With DFT-r2SCAN, we obtain for the neutral point defect Vac<sub>Ba</sub> (18-fold site) in Ba<sub>3</sub>Au<sub>9</sub>Sn<sub>2</sub> in C2/m, monoclinic (28-atom cell, from the pure elements) a defect formation energy of 3.84 eV.
Calculations on Y<sub>6</sub>As<sub>5</sub>Bi in C2/m, monoclinic with r2SCAN+SOC (remark: doubtful: it includes the strain energy of another functional's geometry) yield an energy of formation of -1.70 eV/atom.
Calculations on the (0 1 0) Ag<sub>3</sub>SiTe<sub>4</sub> surface in Pmn2<sub>1</sub>, orthorhombic (7.6 Å film) with DFT-r2SCAN yield a work function of 5.38 eV.
With rVV10, we obtain for a two-dimensional structure of CdHgTe<sub>2</sub> in P2<sub>1</sub>/c, monoclinic (1 layer) an electron affinity of 4.31 eV.
Calculations on the (1 1 0) HfTa<sub>4</sub>Ir<sub>5</sub> surface in P4/mmm, tetragonal (6.1 Å film) with DFT-r2SCAN yield a surface energy of 2.80 J/m2.
Calculations on GaAl7N4P4 in Cm with DFT-HSE06 yield a calculated widest gap near the Fermi level of 0.314 eV and a calculated gap between filled and empty levels of 0.314 eV.
With DFT-PBEsol, we obtain for the point defect P<sub>As</sub> in rock-salt InAs in Fm-3m, cubic (1 in 16) a density of states within about 0.4 eV of the Fermi level of 0.551 states/eV per atom.
With DFT-HSE06, we obtain for K2CuSb in Cmcm a density of 3.312 g/cm³, a mean distance to the nearest neighbour of 3.040 Å, a lattice constant a of 10.57 Å, a lattice constant b of 7.997 Å, a lattice constant c of 6.250 Å and a mean distance from Cu to its 2 nearest neighbours of 2.520 Å.
Calculations on Ba<sub>6</sub>Au<sub>3</sub>As<sub>2</sub>P in Immm, orthorhombic with AM05 (remark: doubtful: it includes the strain energy of another functional's geometry) yield an energy of formation of -0.99 eV/atom.
With DFT-PBEsol, we obtain for Cd<sub>3</sub>ZnSTeSe<sub>2</sub> in Amm2, orthorhombic a bulk modulus of 51 GPa.
With HISS, we obtain for the (1 1 0) Ta<sub>3</sub>Nb<sub>4</sub>Mn surface in P4/mmm, tetragonal (4.5 Å film) (remark: doubtful: it includes the strain energy of another functional's geometry) a surface energy of 1.99 J/m2.
Calculations on a sheet of NbTi2Sn2S10 in C2/m (1 layer) with r2SCAN+D3(BJ) yield a mean distance to the nearest neighbour of 2.443 Å, a height between the outermost atoms of 2.909 Å, a lattice constant a of 3.501 Å and a lattice constant b of 31.28 Å.
With DFT-r2SCAN, we obtain for the (1 1 0) PtIn<sub>5</sub> surface in I4/mcm, tetragonal (7.0 Å film) a mean distance to the nearest neighbour of 2.827 Å, a distance between the film's outermost nuclei of 5.493 Å and a shortest distance between two atoms of 2.780 Å.
Calculations on a two-dimensional structure of MoSTe in Pmmn, orthorhombic (1 layer) with r2SCAN+D3(BJ) yield an electron affinity of 4.04 eV.
With DFT-HSE06, we obtain for PdNiPtSi<sub>2</sub> in Pmc2<sub>1</sub>, orthorhombic a volume of 13.2 Å³/atom.
With DFT-HSE06, we obtain for the (0 1 0) AgCd<sub>2</sub>GaSe<sub>4</sub> surface in Cm, monoclinic (4.2 Å film) a surface energy of 0.19 J/m2.
Calculations on a two-dimensional structure of CaTlI<sub>3</sub> in P2<sub>1</sub>/m, monoclinic (4 layers) with SOGGA yield an electron affinity of 2.76 eV.
With BEEF-vdW, we obtain for CaZnPtGe<sub>2</sub> in I-4m2, tetragonal a calculated band gap of 0.00 eV.
Calculations on the (1 1 0) BeSiSb<sub>2</sub> surface in I-42d, tetragonal (10.2 Å film) with LAK yield an ionization energy of 4.90 eV.
With DFT (LDA), we obtain for a sheet of W2SeTe3 in Pmc21 (1 layer) (remark: doubtful) an ionization energy of 4.77 eV.
With HSEsol, we obtain for YAlSi in I4<sub>1</sub>md, tetragonal a density of states within about 0.2 eV of the Fermi level of 0.091 states/eV per atom.
With DFT (LDA), we obtain for the point defect As<sub>P</sub> (site 1 of 3) in Ca<sub>2</sub>Ir<sub>3</sub>RhP<sub>4</sub> in C222, orthorhombic (1 in 12) (remark: doubtful: it includes the strain energy of another functional's geometry) a substitution energy of 1.16 eV.
With DFT-PBEsol, we obtain for the point defect Zn<sub>Cu</sub> in a sheet of CuC<sub>4</sub>N<sub>2</sub>H<sub>4</sub>Cl<sub>2</sub> (1 in 4) a calculated widest gap near the Fermi level of 0.519 eV and a calculated gap between filled and empty levels of 0.519 eV.
Calculations on the point defect Al<sub>Sn</sub> in TaSn<sub>2</sub> in I4/mcm, tetragonal (1 in 16) with DFT-PBEsol yield a density of states within about 0.4 eV of the Fermi level of 0.527 states/eV per atom.